Computed values

Q: What does optB88-vdW//rev-vdW-DF2 give for SiHBr* → SiH* + Br* on Mo(321) (remark: the same calculation in rev-vdW-DF2 missed its lab check; no saddle, as the path falls straight to the products)?
A: The forward barrier on the proposed reaction coordinate, measured from the adsorbed reactant is 0.09 eV.

Q: What does rev-vdW-DF2 give for the reaction Rh(C2H4)2(Cp)* → Rh(C2H4)2* + (Cp)* on Rh(211) precovered with 11.2 H per nm² (in-plane cell area 1.78 nm²) (remark: this method missed its lab check on clean surfaces' barriers; an adsorbate's ring lies on the surface, and has nearly left its metal; an adsorbed state may be short-lived; no saddle, as the path falls straight to the products)?
A: The forward barrier on the proposed reaction coordinate, measured from the adsorbed reactant is 0.20 eV.

Task: estimate the rev-vdW-DF2 result for Co(CO)4* → Co(CO)3* + CO* on the Al/Co-terminated CoAl(110) surface with 14.3 preadsorbed Al atoms/nm² (in-plane cell area 0.91 nm²) (remark: this method missed its lab check on clean surfaces' barriers; the surface itself rearranges; no saddle was found on the path).
Answer: forward barrier on the proposed reaction coordinate, measured from the adsorbed reactant 0.37 eV and apparent activation energy along the proposed path, relative to the reactant in the gas phase -2.13 eV

Task: estimate the RPBE//rev-vdW-DF2 result for the reaction Al(Me-amd)Cl2* → Al(Me-amd)Cl* + Cl* on Al/Cu-terminated θ-CuAl2(101) (Me-amd: N,N'-dimethylacetamidinate) (remark: an earlier saddle may be higher; no saddle was found on the path).
Answer: forward barrier on the proposed reaction coordinate, measured from the adsorbed reactant 0.06 eV and apparent activation energy along the proposed path, relative to the reactant in the gas phase -0.02 eV

Q: What does rev-vdW-DF2 give for the reaction Si2H6* → SiH3SiH2* + H* on Si-terminated TaSi2(10-12) precovered with 9.2 Cl per nm² (1.53 nm² cell) (remark: this method missed its lab check on clean surfaces' barriers; the surface itself rearranges; the layer rearranges into a lower form than its reference; it may split as it lands; the layer has a lower arrangement that the search missed; counts from the reactant's rearranged layer; the top may be too high, as its layer is in a higher form than the reactant's; may include a further rebuilding of the surface; the layer is metastable; no saddle was found on the path)?
A: The forward barrier on the proposed reaction coordinate, measured from the adsorbed reactant is 1.55 eV.

Q: What does rev-vdW-DF2 give for the reaction Co(tmeda)Cl2* → Co(tmeda)Cl* + Cl* on Si-terminated CoSi2(111) precovered with 8.1 H per nm² (1.49 nm² cell, tmeda: tetramethylethylenediamine) (remark: this method missed its lab check on clean surfaces' barriers; an adsorbed state may be short-lived; it may split as it lands; the layer has a lower arrangement that the search missed; the barrier may be far too high, as the path may not begin at the reactant's lowest pose; the barrier may be far too high, as the top wasn't joined to the reactant; no saddle, as the path falls straight to the products)?
A: The forward barrier on the proposed reaction coordinate, measured from the adsorbed reactant is 0.27 eV.

Q: What does r2SCAN+rVV10//rev-vdW-DF2 give for MoO2Br* → MoO2* + Br* on the Si-terminated Mo5Si3(110) surface (remark: the same calculation in rev-vdW-DF2 missed its lab check; no saddle, and the path may rise further)?
A: The forward barrier on the proposed reaction coordinate, measured from the adsorbed reactant is 0.46 eV.